Formula & Symmetry & Theory & Remark & Result \\
\hline
tetragonal ZnSr4 & I4/mmm, No. 139 & HSE & - & stiffness matrix element C33 26.86 GPa; stiffness matrix element C44 9.45 GPa; Voigt-Reuss-Hill Poisson ratio ν_VRH 0.223; aggregate compressional wave velocity VP 3.049 km s⁻¹; transverse acoustic velocity vT in polycrystalline form 1.821 km s⁻¹; elastic Debye temperature θD 167.6 K \\
rhombohedral Zn3Be2SSe4 & R3m, No. 160 & OFR2 & - & CBM effective mass 0.19 m0 \\
A15 PdV3 & - & GGA-PBEsol & - & softest optical mode frequency at q = 0 (negative if unstable) 92.30 cm⁻¹ \\
tetragonal CuNiS2 & P-4m2, No. 115 & rVV10 & - & bulk modulus B 36 GPa \\
trigonal In6P2AsSb3 & P3m1, No. 156 & r2SCAN+D3(BJ) & doubtful: it includes the strain energy of another functional's geometry & enthalpy of formation -0.2 eV atom⁻¹ \\
tetragonal MgBaK2P2 & P-4m2, No. 115 & PET-MAD-S 1.6 (machine-learned potential) & - & softest optical mode frequency at q = 0 (negative if unstable) -65.65 cm⁻¹ \\
orthorhombic MgK2H3F & Immm, No. 71 & HSE & - & calculated lowest direct band-gap energy E_dir 5.046 eV \\
trigonal Mn3Mg3Se4Te2 & P3m1, No. 156 & HSE & not the ground state & calculated energy gap 1.4 eV \\